{"formula": "vacancy-compensated Yb-doped Pca2₁ ZrO2, Yb on 18.8% of cation sites and vacancies on 4.69% of O sites", "case": "σ = 0, Zr26Yb6O61 SQS (one configuration), monodomain, direction 1 = longest axis, direction 3 = +P defined from the fluorite structure", "xc": "r²SCAN", "remark": "not checked against measurements; the polar phase is strongly distorted", "stiffness tensor element c44 [GPa]": 62, "stiffness tensor element c55 [GPa]": 59, "stiffness tensor element c66 [GPa]": 68}
{"formula": "vacancy-compensated Sr-doped Pca2₁ HfO2, Sr on 3.12% of cation sites and vacancies on 1.56% of O sites", "case": "(001) film, +2% biaxial strain, Hf31SrO63 SQS cell, single domain, axis 1 = long axis, axis 3 ∥ P (fluorite reference)", "xc": "r2SCAN+rVV10", "remark": "not checked against measurements", "stiffness tensor element c44 [GPa]": 87, "stiffness tensor element c55 [GPa]": 69, "stiffness tensor element c66 [GPa]": 105}